Crystal  Space group  Method  Result
diopside (CaMgSi2O6)  C2/c  G0W0 with the Bethe-Salpeter equation (from r²SCAN)  computed optical gap by G0W0 and the Bethe-Salpeter equation 7.78 eV; energy of the lowest direct exciton by G0W0 and the Bethe-Salpeter equation 7.78 eV; computed binding energy of the exciton that the optical gap counts 0.74 eV
cubic F7GaLi4  F-43m  G0W0 with the Bethe-Salpeter equation (from r²SCAN)  computed optical gap by G0W0 and the Bethe-Salpeter equation 9.57 eV; energy of the lowest direct exciton by G0W0 and the Bethe-Salpeter equation 9.57 eV; computed binding energy of the exciton that the optical gap counts 2.27 eV
orthorhombic Ge7O40SnSr24  Imm2  G0W0 with the Bethe-Salpeter equation (from r²SCAN)  computed optical gap by G0W0 and the Bethe-Salpeter equation 4.43 eV; computed binding energy of the exciton that the optical gap counts 0.56 eV
orthorhombic O20Sn7Ti3  Cmmm  G0W0 with the Bethe-Salpeter equation (from r²SCAN)  computed optical gap by G0W0 and the Bethe-Salpeter equation 3.52 eV; energy of the lowest direct exciton by G0W0 and the Bethe-Salpeter equation 3.52 eV; computed binding energy of the exciton that the optical gap counts 0.61 eV